| formula | symmetry | system | theory | nearest-neighbour Er–Se distance, charge state +1 [angstrom] | off-center distance of the Er dopant, charge state +1 [angstrom] | nearest-neighbour Er–Se distance, charge state -1 [angstrom] | off-center distance of the Er dopant, charge state -1 [angstrom] |
|---|---|---|---|---|---|---|---|
| cristobalite-like GeSe<sub>2</sub> | No. 122 | Er-for-Ge substitution | DD-RSH-CAM | 2.70 | 1.90 | 2.69 | 0.02 |